DFT results

Compound, Space group, Theory, Magnitude of the Sr quadrupole coupling constant [MHz], Highest-frequency Sr NQR line [MHz], EFG tensor eigenvalue Vzz for C [×10²¹ V/m²], η of the EFG at C, EFG tensor eigenvalue Vzz for O [×10²¹ V/m²], η of the EFG at O
KSr(CO3)F, P-6m2, r2SCAN, 19.8, 3.30, 3.22, 0.00, 11.3, 0.99